Computed values

We ran r2SCAN meta-GGA on Pd6SnSi2 (P-6) and found that its heat of formation is -0.65 eV/atom. When TlScSe2 (R-3m) is calculated with r²SCAN+rVV10, the calculated energy band gap is 0.81 eV. We ran r²SCAN+rVV10 on NaZnHTe (P2_1/m) and found that its calculated density is 3.99 g cm⁻³, its energy above the convex hull of competing phases is 72 meV/atom and its cohesive energy per atom is 2.39 eV/atom. When vanadium at the Al position in Al5P3Te3 (Cc) is calculated with the study of a defect (r²SCAN, against HSE06's band edges), the defect formation energy at mid-gap under the most favorable growth conditions is 1.18 eV.